Computed values

- wurtzite zinc(II) oxide, P substitutional on O (PO), charge 0, spin 1/2, about C1 symmetry, nucleus: Zn with 3 O at 1.94 to 1.97 Å and 1 P at 2.27 Å, 2.27 Å from the atom with the most spin: PBEsol on HSE06 geometries ⁶⁷Zn electric quadrupole coupling e²qQ/h 11.4 MHz, Voronoi atomic spin population ρ 0.052 electrons